| formula | theory | remark | result |
|---|---|---|---|
| cubic Si(110)/cubic RuTe2(110) heterojunction | r2SCAN+rVV10 with HSE06 band edges | - | VBM of Si relative to RuTe2 0.729 eV; CBM of Si relative to RuTe2 1.14 eV |
| 3C-Ag(100) contact to tetragonal Ca4As2O(001) | r2SCAN+rVV10 with HSE06 band edges | this method failed a lab check: a barrier's change between two metals on one substrate | Schottky barrier height for electrons 0.501 eV; Schottky barrier height for holes 1.36 eV |
| face-centered cubic Rh(110)/half-Heusler DyNiSb(110) interface | r2SCAN+rVV10 | this method failed a lab check: work of separation | work of interfacial separation 3.65 J m-2 |
| R-3m Ba3V2O8(0001) on P63/mmc InGaO3(0001) | r2SCAN+rVV10 with HSE06 band edges | - | VBM of Ba3V2O8 relative to InGaO3 2.96 eV; CBM of Ba3V2O8 relative to InGaO3 5.01 eV |
| hexagonal CuS(0001)/C-type Lu2Si2O7(110) interface | r2SCAN+rVV10 | - | minimum distance across the interface d_min 2.08 angstrom |
| In0.75Al0.25As0.3125P0.125Sb0.5625/CdxMg1−xTe (x = 0.3125) heterojunction, coherently strained to (110)-oriented MgSe0.1875Te0.8125 | HSE06 with spin–orbit coupling | this method failed a lab check: barrier for electrons | CBM of Cd0.3125Mg0.6875Te relative to In0.75Al0.25As0.3125P0.125Sb0.5625 1.20 eV |
| tetragonal MoSi2(101)/monoclinic V2O5(001) interface | r2SCAN+rVV10 | - | minimum distance across the interface d_min 1.64 angstrom; interfacial dipole energy -2.08 eV |
| tetragonal TaO2(101) contact to hexagonal CuAlO2(11-20), fit 2 | r2SCAN+rVV10 with HSE06 band edges | this method failed a lab check: a barrier's change between two metals on one substrate | Schottky barrier height for electrons 1.04 eV; Schottky barrier height for holes 2.46 eV |
| Pnma IrGe(001) on Fm-3m MgO(100) | r2SCAN+rVV10 with HSE06 band edges | this method failed a lab check: a barrier's change between two metals on one substrate | Schottky barrier height for electrons 3.15 eV; Schottky barrier height for holes 3.54 eV |
| cubic VN(100) contact to antiferroelectric PbZrO3(001) | r2SCAN+rVV10 with HSE06 band edges | this method failed a lab check: a barrier's change between two metals on one substrate | Schottky barrier height for electrons 0.452 eV; Schottky barrier height for holes 3.08 eV |
| tetragonal Ta5Si3(211) contact to tetragonal Ba2OTe(001) | r2SCAN+rVV10 with HSE06 band edges | this method failed a lab check: a barrier's change between two metals on one substrate | Schottky barrier height for electrons 0.602 eV; Schottky barrier height for holes 1.81 eV |
| Im-3m W(110) on P21/c Ca3WO6(010) | r2SCAN+rVV10 | this method failed a lab check: work of separation | work of interfacial separation 2.11 J m-2 |
| tetragonal Fe2B(101)/cubic BeS(110) interface | r2SCAN+rVV10 | this method failed a lab check: work of separation | work of interfacial separation 1.41 J m-2 |
| Cu(111)/ML MoSi2N4 | r2SCAN+rVV10 | - | work of separation without relaxation 0.429 J m-2; vertical separation d_z at the interface 3.18 angstrom; contact work function 4.96 eV; shift of the vacuum level caused by the 2D overlayer -0.847 eV |
| hexagonal AuSn(10-11) contact to hexagonal CdS(10-10) | r2SCAN+rVV10 with HSE06 band edges | this method failed a lab check: a barrier's change between two metals on one substrate | Schottky barrier height for electrons 0.720 eV; Schottky barrier height for holes 1.47 eV |
| orthorhombic PdS2(001)/tetragonal AlInP2(112) [zincblende (110)] heterojunction, fit 2 | r2SCAN+rVV10 with HSE06 band edges | - | VBM of PdS2 relative to AlInP2 0.850 eV; CBM of PdS2 relative to AlInP2 -0.431 eV |